Formula & Case & Method & Remark & Gibbs free energy barrier at 25 °C (largest rise from the reactants or any preceding minimum) [kJ/mol] & log₁₀(k$_{TST}$/s⁻¹) per bond (pure H₂O, 25 °C) \\
\hline
aqueous cleavage of the Ga-O bond of Ga(OH)2(H2O)-OSn(OH)3 (a cluster model of an oxide of In, Ga, Zn or Sn, such as IGZO or ITO) by water & hydrolytic cleavage in neat water with 3 additional explicit waters & LC-ωPBE-D3(BJ)/SMD//B3LYP-D4 & this method missed its lab check; the metal has fewer neighbors than in many solids, so may react far more easily than its film; the metal may hold too few waters; ωB97M-V's barriers on metals are below measured ones; forms with a further bridge, which can be much lower, were left out & 30.1 & 7.5 \\